At the DFT-HSE06 level, the oxygen–titanium complex (Oᵢ–Ti_{Hf}) in m-hafnium(IV) oxide (charge -1, spin 1/2, about C1 symmetry, nucleus: O with 3 Hf at 2.05 to 2.10 Å, 4.43 Å from the atom with the most spin) (remark: this charge is never the stable one; the sign means little, as η is near 1) shows an e²qQ/h for ¹⁷O of -0.87 MHz and an EFG asymmetry parameter η of 0.93.
According to r²SCAN on HSE06 geometries, the silicon–germanium complex (Si_{Al}–Ge_{Al}) in alpha-aluminum(III) oxide in #167 (charge +1, spin 1/2, about C1 symmetry, nucleus: O with 3 Al at 1.85 to 1.95 Å and 1 Ge at 2.14 Å, 2.14 Å from the atom with the most spin) (remark: this charge is never the stable one) has an e²qQ/h for ¹⁷O of 2.08 MHz and a local spin population from Voronoi analysis of 0.072 electrons.
At the DFT-HSE06 level, Fe on Ga's site in beta-Ga2O3 in C2/m (charge -1, spin 2, on the Ga site with 6 O at a mean 2.00 Å, about Cs symmetry, nucleus: O with 3 Ga at 1.84 to 2.04 Å and 1 Fe at 2.10 Å, 2.1 Å from the atom with the most spin, mean of 3 alike) (remark: the sign means little, as η is near 1) shows an e²qQ/h for ¹⁷O of 3.42 MHz and an EFG asymmetry parameter η of 0.94.